{"compound": "Mn4 Pt5", "space_group": "I4/mmm", "method": "LDA", "largest atomic moment [μB]": 2.98, "magnetisation [T]": 0.00, "size of the spin polarisation at Fermi level [%]": 0.00, "lead of parallel spins over the best other order [meV per magnetic atom]": -271}
{"compound": "B2 Co5 Ge1", "space_group": "I4/mcm", "method": "r²SCAN", "remark": "the magnetic order is undecided", "largest atomic moment [μB]": 1.43, "magnetisation [T]": 0.00, "size of the spin polarisation at Fermi level [%]": 0.00, "lead of parallel spins over the best other order [meV per magnetic atom]": -2}